When ordered K1.5Na0.5S (Ibam) is calculated with r²SCAN+rVV10, the mean Bader charge (K) is 0.78 e, the mean Bader charge (Na) is 0.82 e and the mean Bader charge (S) is -1.58 e.

We ran r²SCAN on Au1 N1 V3 (Cmmm) and found that its mean Bader charge (V) is 1.14 e, its mean Bader charge (Au) is -1.58 e and its mean Bader charge (N) is -1.85 e.